Calculated properties

Sc2AsPSe8 in P1 / rVV10 / heat of formation: -0.6 eV/atom
PbZnF6 in R-3 / RPA@r²SCAN / heat of formation: -2.2 eV/atom
Lu3As2S in P-3m1 / LDA / heat of formation: -1.7 eV/atom
Al2Ti6C in Fm-3m / HSE06 / heat of formation: -0.5 eV/atom
Ni3CuAl4 in P4/mmm / HSE06 / heat of formation: -0.6 eV/atom
InSc2N3 in Pmmm / LDA (remark: doubtful: it includes the strain energy of another functional's geometry) / heat of formation: -1.6 eV/atom
CuCaSrBa2 in P4/mmm / PET-OMat-S (machine-learned potential) / heat of formation: 0.0 eV/atom
Al2Bi2BaO7 in R32 / LDA (remark: doubtful: it includes the strain energy of another functional's geometry) / heat of formation: -2.5 eV/atom
GaSiO3 in P-31m / BEEF-vdW / heat of formation: -2.3 eV/atom
ordered ZnSnAs0.5Sb1.5 in C2 / HSE06 / heat of formation: -0.1 eV/atom
ordered Cs0.2Rb0.8I0.8Cl0.2 in Immm / PBEsol / heat of formation: -1.7 eV/atom
ordered ZnS0.5Se0.25Te0.25 in I-42m / HSE06 / heat of formation: -0.8 eV/atom
Al5NAs4 in Imm2 / HSE06 / heat of formation: -0.6 eV/atom
BaAs3 in C2/m / PET-MAD-S 1.6 (machine-learned potential) / heat of formation: -0.8 eV/atom
Al3CuTa2 in R-3m / r²SCAN / heat of formation: -0.4 eV/atom
PbSn5C4Ge2 in P1 / BEEF-vdW / heat of formation: 0.8 eV/atom
Sr3NF3 in P2_1/m / HSE06 / heat of formation: -2.8 eV/atom
GaAl4N3O3 in Pmm2 / r²SCAN / heat of formation: -2.1 eV/atom
Ga3C in R-3m / HSE06 (remark: doubtful: it includes the strain energy of another functional's geometry) / heat of formation: 0.5 eV/atom
B4NP2As in Pmm2 / TM / heat of formation: -0.1 eV/atom
Al3BN2Sb2 in P3m1 / r²SCAN+SOC / heat of formation: -0.3 eV/atom
CaSr2O3 in P-3m1 / PBEsol / heat of formation: -2.9 eV/atom
ordered CaGeTe1.5Se0.5 in Pm / r²SCAN / heat of formation: -0.9 eV/atom
Cu3V in Pm-3m / SCAN / heat of formation: 0.2 eV/atom